Formula; Symmetry; Functional; Remark; ω_max(Γ) [cm^-1]
Gd₂ZrO₅ (gadolinium zirconium oxide); Cmcm; rigid-ion Morse (force field); without LO-TO splitting; 795
CaY2As2; P4/mbm; DFT (PBEsol); without LO-TO splitting; 222
intermetallic La₃Co₃Bi; P6₃/m; DFT (PBEsol); without LO-TO splitting; 263
YScCSe; P63mc; DFT (PBEsol); without LO-TO splitting; 543